Computed values

formula; space group; case; theory; remark; isotropic hyperfine coupling constant of ⁶⁷Zn [MHz]; axial hyperfine parameter b(⁶⁷Zn) (where A∥ = a + 2b) [MHz]
wurtzite zinc oxide; -; Cu replacing Zn neighboring a Zn-site vacancy (CuZn–VZn), charge 0, spin 3/2, about C1 symmetry, nucleus: Zn with 4 O at 1.94 to 2.00 Å, 5.63 Å from the atom with the most spin; DD-PBE0 on HSE06 geometries; "sensitive to the k-mesh; the isotropic part lacks core polarization"; -6.00; -0.58
InGaZnO4; P2/m; Rh on Ga's site, Ga and Zn ordered in rows, charge +1, spin 1/2, about Cs symmetry, nucleus: Zn with 4 O at 1.96 to 2.06 Å, 3.42 Å from the atom with the most spin, mean of 2 alike; DD-PBE0 on HSE06 geometries; the isotropic part lacks core polarization; 4.31; 1.00
Si2N2O; Cmc21; Zn on Si's site, charge +1, spin 3/2, about C1 symmetry, nucleus: Zn with 1 O at 1.81 Å and 3 N at 1.92 to 1.97 Å, part of the defect, 1.97 Å from the atom with the most spin; PBEsol on HSE06 geometries; "not fully relaxed; the isotropic part lacks core polarization"; -15.0; 2.88
diamond cubic silicon; Fd-3m; C at a substitutional site neighboring Zn at a substitutional site (CSi–ZnSi), charge 0, spin 1, about C3v symmetry, nucleus: Zn with 1 C at 2.08 Å and 3 Si at 2.55 to 2.56 Å, part of the defect, 2.55 Å from the atom with the most spin; HSE06; the isotropic part lacks core polarization; -22.6; -4.04